Computed values

ion-pair production in the gas phase (e + CuCl(NH3) → NH3⁺ + CuCl⁻ + e); B2GP-PLYP-D3(BJ)//ωB97X-D3(BJ) (remark: not checked against measurements); 0 K thermochemical threshold energy: 10.58 eV
gas-phase ion-pair dissociation e⁻ + CHBr3 → CBr3⁺ + H⁻ + e⁻; CCSD(T)//ωB97X-D3(BJ) (remark: not checked against measurements); 0 K thermochemical threshold energy: 11.08 eV
gas-phase dissociative electron attachment e⁻ + Mo(EtCp)(CO)(NO) → Mo(EtCp)(NO)⁻ + CO; r2SCAN-D4//ωB97X-D3(BJ) (remark: not checked against measurements; the double hybrid and the other functionals disagree); 0 K thermochemical threshold energy: 1.05 eV
gas-phase dissociative ionization e⁻ + RuCpH(CO)2 → RuH(CO)2 + Cp⁺ + 2 e⁻; B2GP-PLYP-D3(BJ)//ωB97X-D3(BJ) (remark: not checked against measurements); 0 K thermochemical threshold energy: 13.18 eV
gas-phase dissociative electron attachment e⁻ + ZnMe(hfac) → ZnMe + hfac⁻, hfac: hexafluoroacetylacetonato; B2GP-PLYP-D3(BJ)//ωB97X-D3(BJ) (remark: not checked against measurements); 0 K thermochemical threshold energy: 0.47 eV
e + CH2Br2 → Br + CH2Br+ + 2e (dissociative ionization, gas phase); B2GP-PLYP-D3(BJ)//ωB97X-D3(BJ) (remark: this method's mean absolute error is over its lab check's limit); 0 K thermochemical threshold energy: 11.25 eV
the gas-phase dissociative ionization e⁻ + Zr(OEt)2 → Zr(OEt) + OEt⁺ (rearranged) + 2 e⁻; PBE0-D3(BJ)//ωB97X-D3(BJ) (remark: not checked against measurements; a ground state's spin is unsure); 0 K thermochemical threshold energy: 11.26 eV
the gas-phase dissociative electron attachment e⁻ + Ti(NH2)3 → Ti(NH2)2 + NH2⁻; ωB97M-V//ωB97X-D3(BJ) (remark: not checked against measurements); 0 K thermochemical threshold energy: 3.40 eV
the gas-phase dissociative electron attachment e⁻ + Ru(allyl)I(CO)3 → Ru(allyl)(CO)3 + I⁻; ωB97M-V//ωB97X-D3(BJ) (remark: not checked against measurements); 0 K thermochemical threshold energy: -0.53 eV
gas-phase dissociative ionization e⁻ + Rh(EtCp) → Rh⁺ + EtCp + 2 e⁻; r2SCAN-D4//ωB97X-D3(BJ) (remark: not checked against measurements; an atom's spin-orbit lowering may be too small); 0 K thermochemical threshold energy: 10.75 eV
gas-phase dissociative ionization e⁻ + MeSO3H → CH3SO2 + OH⁺ + 2 e⁻, parent molecule: methanesulfonic acid; r2SCAN-D4//ωB97X-D3(BJ) (remark: not checked against measurements); 0 K thermochemical threshold energy: 16.53 eV
gas-phase dissociative electron attachment e⁻ + SiHMe2Cl → SiHMeCl + CH3⁻; B2GP-PLYP-D3(BJ)//ωB97X-D3(BJ) (remark: not checked against measurements); 0 K thermochemical threshold energy: 3.90 eV
gas-phase dissociative ionization e⁻ + ZnMeI → ZnI + CH3⁺ + 2 e⁻; B2GP-PLYP-D3(BJ)//ωB97X-D3(BJ) (remark: not checked against measurements); 0 K thermochemical threshold energy: 12.75 eV
gas-phase dissociative ionization e⁻ + HfCp(OH)3 → Hf(OH)3⁺ + Cp + 2 e⁻; B2GP-PLYP-D3(BJ)//ωB97X-D3(BJ) (remark: not checked against measurements); 0 K thermochemical threshold energy: 10.67 eV
reaction VCl3(NCO)(g) + e⁻ → VCl3(g) + NCO⁻(g); ωB97M-V//ωB97X-D3(BJ) (remark: not checked against measurements); 0 K thermochemical threshold energy: -0.50 eV
gas-phase ion-pair process e⁻ + MgI(NH2) → MgI⁺ + NH2⁻ + e⁻; B2GP-PLYP-D3(BJ)//ωB97X-D3(BJ) (remark: not checked against measurements); 0 K thermochemical threshold energy: 10.24 eV
the gas-phase dissociative electron attachment e⁻ + TiCp2 → TiCp⁻ + Cp; PBE0-D3(BJ)//ωB97X-D3(BJ) (remark: not checked against measurements; a ground state's spin is unsure); 0 K thermochemical threshold energy: 4.40 eV
gas-phase reaction e + OsF3 → OsF2 + F⁺ + 2e; r2SCAN-D4//ωB97X-D3(BJ) (remark: not checked against measurements); 0 K thermochemical threshold energy: 21.66 eV
the gas-phase dissociative electron attachment e⁻ + ZnMe(NiPr2) → Zn(NiPr2)⁻ + CH3; r2SCAN-D4//ωB97X-D3(BJ) (remark: not checked against measurements); 0 K thermochemical threshold energy: 1.82 eV
gas-phase ion-pair dissociation e⁻ + IrH2Cl → IrH2⁺ + Cl⁻ + e⁻; r2SCAN-D4//ωB97X-D3(BJ) (remark: not checked against measurements); 0 K thermochemical threshold energy: 8.78 eV
gas-phase dissociative electron attachment e⁻ + AsH2(NEt2) → AsH(NEt2)⁻ + H; r2SCAN-D4//ωB97X-D3(BJ) (remark: not checked against measurements); 0 K thermochemical threshold energy: 1.83 eV
gas-phase ion-pair dissociation e⁻ + RuF(CO)3 → Ru(CO)3⁺ + F⁻ + e⁻; B2GP-PLYP-D3(BJ)//ωB97X-D3(BJ) (remark: not checked against measurements); 0 K thermochemical threshold energy: 8.37 eV
reaction GeF2(NH2)2(g) + e⁻ → GeF2(NH2)(g) + NH2⁻(g); r2SCAN-D4//ωB97X-D3(BJ) (remark: not checked against measurements); 0 K thermochemical threshold energy: 2.98 eV
gas-phase dissociative electron attachment e⁻ + AlMe2(OH) → AlMe(OH) + CH3⁻; ωB97M-V//ωB97X-D3(BJ) (remark: not checked against measurements); 0 K thermochemical threshold energy: 3.57 eV